DFT results

With rSCAN, we obtain for rhombohedral Pt2TiZrSi2 (#160) a calculated widest gap in the density of states around EF of 1.300 eV and a calculated ε(lowest unoccupied) − ε(highest occupied) of 1.300 eV.

With HSE, we obtain for monoclinic Cd3Mg2S2Se3 (#8) a V/N of 26.4 A^3/atom.

Calculations on tetragonal Zr5GeN8 (#82) with GGA-PBEsol yield a V/N of 10.8 A^3/atom.

With HISS, we obtain for monoclinic strontium iron niobate (#14) (remark: not the ground state) a net magnetization of 0.50 μB per atom.

With r²SCAN, we obtain for the (110) surface of TiVRhGa (F-43m) (8.6 Å film) a surface energy σ of 2.20 J m-2.

Calculations on orthorhombic Mn7As3P (#38) with r²SCAN yield an As–neighbour distance averaged over the 8 closest atoms of 2.532 Å.

With r²SCAN, we obtain for P substituting for O in NaBi3O4Br2 (Amm2) (1 in 12) a length of lattice vector a of 5.456 Å, a length of lattice vector b of 5.836 Å, a unit-cell edge length c of 13.01 Å, a mean dopant–neighbour distance over the 4 closest atoms of 2.444 Å and a ΔV_atom/V_atom of 5.135 %.

Calculations on gallium replacing mercury (Ga_Hg) in tetragonal copper(I) tetraiodomercurate(II) (#111) (1 in 4) with r²SCAN yield a total magnetic moment per cell of 0.926 μB and a largest atomic spin magnetic moment of 0.219 μB.

Calculations on the (110) surface plane of tetragonal Al5CuIr4 (#123) (4.2 Å film) with GGA-PBEsol yield a mean density of states in a window of roughly ±0.2 eV centred on EF of 0.572 states/eV per atom.

With AM05, we obtain for phosphorus replacing molybdenum (P_Mo) in tetragonal barium molybdate (1 in 4) (remark: doubtful: it includes the strain energy of another functional's geometry) a substitution energy E_sub of 1.71 eV.

With optB88-vdW, we obtain for orthorhombic Zn5Rh5Sr2 (#47) a mean density of states in a window of roughly ±0.4 eV centred on EF of 0.636 states/eV per atom.

With GGA-PBEsol, we obtain for Cs3Cd3SCl5Br3 (Cm) (middle pair) a total magnetic moment per cell of 2 μB, a largest atomic spin magnetic moment of 0.617 μB and a pair association energy (negative favors association) of -0.023 eV.